DFT results

TiSi (space group No. 62), interstitial P (P<sub>i</sub>) diffusion, highest saddle point for 3D diffusion, P coordinated by 3 Si and 3 Ti, host Ti displaced from lattice sites by r²SCAN -> d<sub>min</sub>(P-Si) 2.11 Å, d<sub>min</sub>(P-Ti) 2.16 Å, P–vacancy distance (vacancy on the nearest ideal Ti site) 1.40 Å, jump length λ of the phosphorus atom 2.92 Å